Calculated properties

At the r2SCAN+U level, the (10-2) surface of angelellite (Fe4O3(AsO4)2) (space group P-1) (ending in O over O and O) shows a surface energy of 0.7 J/m². According to r²SCAN, the C_O–C_O center in monoclinic hafnium oxide (space group P2₁/c, no. 14) (remark: C_O–C_O(+6) may not be converged; a level of C_O–C_O may be missing) has a metastable transition level above valence band (+7/+6) of -0.58 eV and a metastable transition level above valence band (+6/+5) of 1.99 eV. At the r2SCAN+rVV10 with HSE06 band edges level, the Ni_Bi defect in Bi₂Se₂S (space group Pnma, no. 62) (Wyckoff position 4c at (0.01, 0.25, 0.17)) (remark: further charges may be stable) shows a transition level above valence band (+3/-1) of 0.57 eV, a transition level below conduction band (+3/-1) of 0.97 eV, a transition level above valence band (-1/-2) of 1.08 eV and a transition level below conduction band (-1/-2) of 0.46 eV. At the HSE level, the (001) surface of orthorhombic SiP2 (space group Pnma) (ending in P over 2 P, from the bulk band edges) shows an electron affinity of 4.0 eV.